Co (P6₃/mmc), In_Co at a basal <a>-type edge dislocation, Burgers vector b = 1/3⟨11-20⟩, dislocation line ∥ ⟨1-100⟩, glide plane (0001), defect spacing along the line 8.7 Å
functional: r²SCAN on RPBE geometries
remark: this method missed its lab check in other metals; this method wrongly puts fcc cobalt below hcp
segregation energy to the dislocation, sign chosen so that positive means attraction: 0.50 eV

Si (Fd-3m), C interstitial at the 90° Shockley partial dislocation, Burgers vector 1/6⟨112⟩, line along ⟨110⟩, glide plane (111), core structure: glide set, with the double-period reconstruction, one defect per 15.4 Å of line
functional: dielectric-dependent r²SCAN hybrid on r²SCAN geometries
remark: the same calculation in r2SCAN missed its lab check
binding energy to the dislocation in charge state 0 (positive = attractive): 1.90 eV

SiC (P6₃mc), substitutional As on the Si site at the C core of the basal 30° Shockley partial dislocation, 4H polytype, Burgers vector 1/3⟨1-100⟩, line along ⟨11-20⟩, glide plane (0001), core structure: glide set, with its core atoms paired along the line, one defect per 12.3 Å of line
functional: HSE06 on r²SCAN geometries
remark: the same calculation in r2SCAN missed its lab check in Si
defect–dislocation interaction energy, attraction counted as positive, Fermi energy 0.46 eV above the valence band edge: 0.23 eV
defect–dislocation interaction energy, attraction counted as positive, Fermi energy 2.39 eV above the valence band edge: 1.22 eV

GaAs (F-43m), C_As at the Ga core of the perfect 60° dislocation, Burgers vector 1/2⟨110⟩, line along ⟨110⟩, glide plane (111), core structure: glide set, with a 5/7 ring and a single period, one defect per 16.0 Å of line
functional: r2SCAN
remark: this method missed its lab check in Si; includes the potential of a charged line, which depends on the cell
defect–dislocation interaction energy, attraction counted as positive, Fermi energy 0.16 eV above the valence band edge: 0.69 eV
defect–dislocation interaction energy, attraction counted as positive, Fermi energy 0.72 eV above the valence band edge: 0.69 eV

Rh (Fm-3m), substitutional V (Rh site) at the 1/2⟨110⟩ dislocation of 60° character, b = 1/2⟨110⟩, line direction ⟨110⟩, slip plane (111), defect spacing of 8.0 Å along the line
functional: RPBE on PBEsol geometries
remark: the same calculation in r2SCAN missed its lab check in other metals
segregation energy to the dislocation, sign chosen so that positive means attraction: 0.12 eV

Mo (Im-3m), Nb_Mo at the 1/2⟨111⟩ edge dislocation, b = 1/2⟨111⟩, line direction ⟨112⟩, slip plane (110), defect spacing of 7.7 Å along the line
functional: RPBE on PBEsol geometries
remark: the same calculation in r2SCAN missed its lab check in other metals
segregation energy to the dislocation, sign chosen so that positive means attraction: 0.29 eV

W (Im-3m), W-site Ag impurity at the mixed dislocation (b = 1/2⟨111⟩, character angle 71°), b = 1/2⟨111⟩, line direction ⟨111⟩, slip plane (110), defect spacing of 8.2 Å along the line
functional: r²SCAN on PBEsol geometries
remark: this method missed its lab check
segregation energy to the dislocation, sign chosen so that positive means attraction: 1.12 eV

Ge (Fd-3m), Ge interstitial at the 90° Shockley partial dislocation, Burgers vector 1/6⟨112⟩, line along ⟨110⟩, glide plane (111), core structure: glide set, with the double-period reconstruction, one defect per 16.1 Å of line
functional: r2SCAN
remark: this method missed its lab check in Si
binding energy to the dislocation in charge state 0 (positive = attractive): 2.18 eV

Ti (P6₃/mmc), copper on the titanium site at the prism-plane a-type edge dislocation, Burgers vector b = 1/3⟨11-20⟩, dislocation line ∥ [0001], glide plane (1-100), defect spacing along the line 9.2 Å
functional: PBEsol
remark: the same calculation in r2SCAN missed its lab check in other metals
segregation energy to the dislocation, sign chosen so that positive means attraction: 0.57 eV

GaN (P6₃mc), sodium on the gallium sublattice at a threading mixed dislocation with b = 1/3⟨11-23⟩, Burgers vector b = 1/3⟨11-23⟩, ξ ∥ [0001], glide plane (1-100), most stable core structure found, defect spacing of 10.4 Å along the dislocation line
functional: dielectric-dependent r²SCAN hybrid on r²SCAN geometries
remark: the same calculation in r2SCAN missed its lab check in Si; may not be converged with the cell's size
Eb to the dislocation (Eb > 0 attractive), EF at midgap, q_core = 0, q_bulk = -2: 2.93 eV

Ta (Im-3m), Rh_Ta at the 1/2⟨111⟩ edge dislocation, b = 1/2⟨111⟩, line direction ⟨112⟩, slip plane (110), defect spacing of 8.0 Å along the line
functional: PBEsol
remark: the same calculation in r2SCAN missed its lab check
segregation energy to the dislocation, sign chosen so that positive means attraction: 0.31 eV

Ir (Fm-3m), Mn_Ir at the 1/2⟨110⟩ edge dislocation, b = 1/2⟨110⟩, line direction ⟨112⟩, slip plane (111), defect spacing of 9.4 Å along the line
functional: PBEsol
remark: the same calculation in r2SCAN missed its lab check in other metals
segregation energy to the dislocation, sign chosen so that positive means attraction: 0.35 eV

AlN (P6₃mc), vacancy on the N sublattice at a threading edge dislocation (Burgers vector a), Burgers vector 1/3⟨11-20⟩, line along [0001], glide plane (1-100), core structure: 4 ring, one defect per 10.0 Å of line
functional: HSE06 on r²SCAN geometries
remark: the same calculation in r2SCAN missed its lab check in Si; may include the metastable core's own relaxation
defect–dislocation interaction energy, attraction counted as positive, Fermi energy 0.5 eV above the valence band edge: 4.14 eV
defect–dislocation interaction energy, attraction counted as positive, Fermi energy 3.72 eV above the valence band edge: 3.30 eV

Cu (Fm-3m), H_i at the 1/2⟨110⟩ 60° dislocation, b = 1/2⟨110⟩, line direction ⟨110⟩, slip plane (111), defect spacing of 7.6 Å along the line
functional: PBEsol
remark: the same calculation in r2SCAN missed its lab check
segregation energy to the dislocation, sign chosen so that positive means attraction: 0.13 eV

Al (Fm-3m), N interstitial at the 1/2⟨110⟩ edge dislocation, b = 1/2⟨110⟩, line direction ⟨112⟩, slip plane (111), defect spacing of 9.8 Å along the line
functional: PBEsol
remark: the same calculation in r2SCAN missed its lab check
segregation energy to the dislocation, sign chosen so that positive means attraction: 0.34 eV